First-principles data

Compound, Space group, System, Method, Remark, Result
Pt2Sn3, P63/mmc, "Ga substituting for Sn (10-fold site), 4.17% Ga", HSE06, "doubtful: differences from other cells or methods may come from unequal k-meshes, smearings or other settings", "near-Fermi-level density of states (DOS, window half-width ≈ 0.4 eV) 0.257 states/eV per atom"
Ni6PtGe, P-6m2, "neutral Pt-on-Ni antisite defect (PtNi) (site 1 of 2), periodic cell with 24 atoms", PBEsol, -, "near-Fermi-level density of states (DOS, window half-width ≈ 0.4 eV) 1.410 states/eV per atom; electron spin polarization in an energy window around EF -18.45 %; maximum spin magnetic moment on a single atom 0.310 μB"
CrNi9Cu2, P4/mmm, -, r2SCAN, -, "near-Fermi-level density of states (DOS, window half-width ≈ 0.4 eV) 1.052 states/eV per atom; electron spin polarization in an energy window around EF -34.74 %; maximum spin magnetic moment on a single atom 2.304 μB"
Al2NiO4, Fd-3m, -, PBEsol+SOC, -, "near-Fermi-level density of states (DOS, window half-width ≈ 0.4 eV) 0.430 states/eV per atom; maximum spin magnetic moment on a single atom 1.557 μB; maximum absolute site-resolved orbital moment m_orb 0.236 μB"
Ag8CuIn5, P3m1, -, HSE06, -, "near-Fermi-level density of states (DOS, window half-width ≈ 0.4 eV) 0.253 states/eV per atom"
ZnAg14Au, Amm2, "neutral H in an interstitial position (H_i), periodic cell with 32 atoms", HSE06, -, "near-Fermi-level density of states (DOS, window half-width ≈ 0.4 eV) 0.218 states/eV per atom"
TaAl7, Fm-3m, "neutral Al vacancy (next to 12 Al), 64-atom cell", r2SCAN, -, "near-Fermi-level density of states (DOS, window half-width ≈ 0.4 eV) 0.585 states/eV per atom"
PdAl6Ge2, P31m, -, r2SCAN, -, "near-Fermi-level density of states (DOS, window half-width ≈ 0.4 eV) 0.299 states/eV per atom"
Si8CGe7, Pm, "Sn substituting for Si (site 3 of 8), 1 in 16", HISS, -, "near-Fermi-level density of states (DOS, window half-width ≈ 0.4 eV) 0.032 states/eV per atom"
fluorite-type Sn2Pt, -, "Be-on-Pt substitution (BePt), 1 out of 8", HSE06, -, "near-Fermi-level density of states (DOS, window half-width ≈ 0.4 eV) 0.289 states/eV per atom"
Al3Ti, Fmmm, -, r2SCAN, -, "near-Fermi-level density of states (DOS, window half-width ≈ 0.4 eV) 0.429 states/eV per atom"
GaMnGe, P4/nmm, "Zr-on-Mn substitution (ZrMn), Zr doping level: 25%", HSE12, -, "near-Fermi-level density of states (DOS, window half-width ≈ 0.4 eV) 0.256 states/eV per atom; electron spin polarization in an energy window around EF 29.69 %; net μ_spin per cell 10.97 μB; maximum spin magnetic moment on a single atom 4.298 μB"
Cu3MoSe4, P-43m, "P-on-Se substitution (PSe), 1 out of 16", LDA, -, "near-Fermi-level density of states (DOS, window half-width ≈ 0.4 eV) 0.664 states/eV per atom"
NbTaY2Si2, P-4m2, "neutral Ta interstitial (Ta_i), periodic cell with 24 atoms", LDA, -, "near-Fermi-level density of states (DOS, window half-width ≈ 0.4 eV) 0.668 states/eV per atom"
Ca3Pd4Bi2, C2/m, -, vdW-DF-cx, -, "near-Fermi-level density of states (DOS, window half-width ≈ 0.4 eV) 0.365 states/eV per atom"
Y3Ir2AgIn3, P31m, "Pd substituting for Ir, 1 in 6", PBEsol, -, "near-Fermi-level density of states (DOS, window half-width ≈ 0.4 eV) 0.589 states/eV per atom"
Ga5Rh2, P-1, "neutral Ga-on-Rh antisite defect (GaRh), periodic cell with 28 atoms", HSE06, -, "near-Fermi-level density of states (DOS, window half-width ≈ 0.4 eV) 0.224 states/eV per atom"
NbS, P3m1, "Sn substituting for Nb, 1 in 18", SCAN+rVV10, -, "near-Fermi-level density of states (DOS, window half-width ≈ 0.4 eV) 0.603 states/eV per atom"
Pd2AgZn, Fm-3m, "neutral Ag-on-Pd antisite, 32-atom cell", HSE06, -, "near-Fermi-level density of states (DOS, window half-width ≈ 0.4 eV) 0.204 states/eV per atom"
NbPd9Ag2, P4/mmm, -, SOGGA, -, "near-Fermi-level density of states (DOS, window half-width ≈ 0.4 eV) 0.834 states/eV per atom"
Al5Cu5Ag2, P3m1, "Ga-on-Al substitution (GaAl) (site 4 of 5), Ga doping level: 20%", SG4, -, "near-Fermi-level density of states (DOS, window half-width ≈ 0.4 eV) 0.304 states/eV per atom"
HfTiNiSi3, Pm, -, r2SCAN, -, "near-Fermi-level density of states (DOS, window half-width ≈ 0.4 eV) 0.632 states/eV per atom"
Zr2CS MAX phase, -, "neutral vacancy on the C sublattice (VC), periodic cell with 32 atoms", vdW-DF-C09, "doubtful: the average over energy may be far from the value at the Fermi level itself, and can even change the other way", "near-Fermi-level density of states (DOS, window half-width ≈ 0.4 eV) 0.356 states/eV per atom"
SrCaGa4, F-43m, -, PBEsol, -, "near-Fermi-level density of states (DOS, window half-width ≈ 0.4 eV) 0.458 states/eV per atom"
WMoSr2O6, C2/m, -, PBEsol, -, "near-Fermi-level density of states (DOS, window half-width ≈ 0.4 eV) 0.349 states/eV per atom; E_mix (ref. SrMoO3 and SrWO3, both Imma) -13.15 meV/atom"
Zr2Hf3Se7Te3, P3m1, -, MS-B86bl, -, "near-Fermi-level density of states (DOS, window half-width ≈ 0.4 eV) 0.218 states/eV per atom"
Sn3In3Au3Pd, P3m1, "neutral vacancy on the Sn sublattice (VSn) (4-fold site), periodic cell with 30 atoms", PBEsol, doubtful, "near-Fermi-level density of states (DOS, window half-width ≈ 0.4 eV) 0.378 states/eV per atom"
1T-ZrTe2, -, "Mo-on-Zr substitution (MoZr), 1 out of 9", OFR2, "doubtful: a missing or small moment may come from starting with too little spin, or none", "near-Fermi-level density of states (DOS, window half-width ≈ 0.4 eV) 0.438 states/eV per atom; net μ_spin per cell 0.000 μB; maximum spin magnetic moment on a single atom 0.000 μB"
In3CuAu12, Amm2, "neutral vacancy on the In sublattice (VIn) (site 2 of 2), periodic cell with 32 atoms", vdW-DF3-opt1, -, "near-Fermi-level density of states (DOS, window half-width ≈ 0.4 eV) 0.321 states/eV per atom"
In5RhSc, P4/mmm, -, PBEsol, -, "near-Fermi-level density of states (DOS, window half-width ≈ 0.4 eV) 0.354 states/eV per atom"
Zn2AgMg5, I4/mcm, "Cd-on-Zn substitution (CdZn), Cd doping level: 25%", LDA, -, "near-Fermi-level density of states (DOS, window half-width ≈ 0.4 eV) 0.339 states/eV per atom"
La3HfBi5, P63/mcm, -, PBEsol, -, "near-Fermi-level density of states (DOS, window half-width ≈ 0.4 eV) 0.340 states/eV per atom"